DFT results

We ran SG4 on Pt3SSe3Te2 [Cm, no. 8] and found that its average DOS within approximately ±0.2 eV of the Fermi level is 0.328 states/eV per atom.
We ran DFT-LDA on P replacing As (next to 1 Ga and 3 In) in In2GaAlAs4 [Pm, no. 6] (sublattice concentration 1/16) (remark: doubtful: it includes the strain energy of another functional's geometry) and found that its substitutional energy is -0.14 eV.
When Pt3Cu16Au2Zn3 [P1, no. 1] (dopants close together) is calculated with r2SCAN-L (remark: doubtful: it includes the strain energy of another functional's geometry), the pair binding energy (negative = bound) is -0.017 eV.
We ran DFT (PBEsol) on Fe2Ni5 [R-3m, no. 166] and found that its E_form is 0.00 eV per atom.
When TiRh3 [Pm-3m] is calculated with WC, the average DOS within approximately ±0.4 eV of the Fermi level is 0.899 states/eV per atom.
When Mg4CdGeS4Te2 [Cm, no. 8] is calculated with PET-MAD-S 1.6 (machine-learned potential), the E_form is -1.06 eV per atom.
We ran HSE06 hybrid DFT on the (100) face of Cu2GaAsSe4 [I-42m, no. 121] (5.7 Å thin film) and found that its conduction band minimum below the vacuum level is 5.84 eV.
When Al replacing Mg in BaMgSiS4 [P21/m, no. 11] (sublattice concentration 1/4) is calculated with r2SCAN meta-GGA, the total spin magnetic moment of the cell is 1 μ_B and the largest local magnetic moment (spin contribution) is 0.290 μ_B.
We ran HSEsol on the (10-10) face of Y3PdAl3Si2 [P-62m, no. 189] (17.8 Å thin film) and found that its E_vac − EF is 2.90 eV.
When a neutral Ca-on-Ba antisite defect (site 1 of 5) in Ba5Ca [Amm2, no. 38] (36-atom supercell, Ca-rich conditions) is calculated with PET-OMat-S (machine-learned potential), the ΔEf is 0.16 eV.
We ran HSE06+D3(BJ) on a 2D slab of AgSeO3 [P21/m, no. 11] (2L) and found that its E_vac − EF is 6.16 eV.
We ran r2SCAN+D3(BJ) on a neutral missing Hf atom in HfSe5 [Cmcm, no. 63] (supercell size: 36 atoms) (remark: doubtful: the moment doesn't fit the electron count, so bands are partly filled on this k-mesh) and found that its total spin magnetic moment of the cell is 1 μ_B and its largest local magnetic moment (spin contribution) is 0.151 μ_B.